First-principles data

When neutral antisite platinum on the zinc sublattice in hexagonal Al1 Pt1 Zn2 (P6₃/mmc) (simulation box of 32 atoms) is calculated with MN12-L, the density of states within about 0.4 eV of the Fermi level is 0.247 states/eV per atom.